Calculated properties

compound & system & functional & remark & result \\
\hline
gaseous Co(acac)(C2H4)⁺ & quartet, cation of: (acetylacetonato)(ethylene)cobalt & B2GP-PLYP-D3(BJ)//ωB97X-D3(BJ) & - & E_elec(S = 1/2) − E_elec(S = 3/2) 0.67 eV \\
transition state 2 in the aqueous-phase scission of the Ge-Ge bond of Ge(GeH3)(OH)2-GeH3, a cluster model of Ge, by the OH⁻ anion & no further explicit waters, etchant at 1 mol/L, associative path; at this point: Ge-Ge breaks & ωB97M-V/SMD//B3LYP-D4 & - & Wiberg bond order between the central Ge and the leaving Ge 0.26; partial charge on the central Ge from IAO population analysis 1.27 e; IAO atomic charge on the departing Ge atom -0.33 e \\
fluorinated wurtzite ZnO(10-10) with 11.9 F per nm² & surface O atom (bonded to 3 Zn; 2.7 Å below the adsorbate-free surface's top heavy atom) beside reacted GaMe3 (split into C2H6Ga (on F and O) and CH3 (on Zn)), θ = 0.75 nm⁻² & PBEsol ΔSCF on r2SCAN+rVV10 geometries & its lab check passed, but had no case like this; the surface is metastable, as it has a lower form; other products may be lower & O 1s binding energy (referenced to the vacuum level of the adsorbate-free surface, calibrated to one measured line) 536.23 eV; oxygen 1s core-electron binding energy shift (ΔCEBE) from the same level in the substrate -0.96 eV \\
Rh_i in amorphous LaAlO3 & q = +2, midgap Fermi level, mean over the most stable site in each supercell & DFT (r2SCAN) & not checked against measurements; a learned potential made the glass & solution energy with bulk rhodium as the reference state 2.40 eV; solution energy relative to an isolated Rh atom -3.01 eV \\
the reaction CH3CH2I* → C2H5* + I* on Ir(111) precovered with 1.9 hfac per nm² & 1.61 nm² cell, hfac: hexafluoroacetylacetonate & optB88-vdW//rev-vdW-DF2 & the same calculation in rev-vdW-DF2 missed its lab check on clean surfaces' barriers; further bonds break past the saddle & intrinsic activation energy of the surface step, from the adsorbed reactant 0.38 eV; reverse reaction barrier with respect to separately adsorbed products 1.43 eV \\
(2×1)-reconstructed Si(001) with all other surface sites left bare & band of the bend of CH bonded to three Si (2 modes per cell) at the reacting site before the step Cl* + H* → HCl(g) (at the two atoms of one dimer (Si-Cl and C-H)), slab model with a cell area of 2.4 nm² & r2SCAN+rVV10 & - & harmonic wavenumber of the lowest mode in the band 959 cm^-1; max. harmonic freq. in the band 964 cm^-1 \\
reaction Cu(Me-amd)* → Cu* + Me-amd* on Al-terminated θ-CuAl2(001) & Me-amd: N,N'-dimethylacetamidinate & rev-vdW-DF2 & this method missed its lab check; the saddle has no imaginary mode on a rigid slab & intrinsic activation energy of the surface step, from the adsorbed reactant 0.27 eV; transition-state energy relative to the gas-phase reactant -4.16 eV \\
the aqueous oxidation of the Si-Si bond of Si(SiH3)3-SiH3 (a cluster model of silicon) by H2O2 with HF & 3 further explicit waters, etchant at 1 mol/L, its parts already together, multistep oxidation & ωB97M-V/SMD//B3LYP-D4 & this method missed its lab check & G_rel of the reactant complex (RC) at 25 °C, with the infinitely separated reactants set to zero 28.8 kJ mol⁻¹; G(TS1) − ΣG(isolated reactants) at 25 °C (Si–F bond formation and 2 H transfers) 76.3 kJ mol⁻¹; G_rel of the first intermediate (uncleaved bond) at 25 °C, referenced to the free reactants 74.1 kJ mol⁻¹; G(TS2) − G(separated reactants) for the Si–Si bond-breaking step at 25 °C 79.0 kJ mol⁻¹; ΔG(INT2) vs. separated reactants (bond broken, site left vacant, 25 °C) 72.3 kJ mol⁻¹; Gibbs energy of the third transition state relative to the separated reactants (Si-O forms, O-O breaks and H transfer, 25 °C) 117.3 kJ/mol \\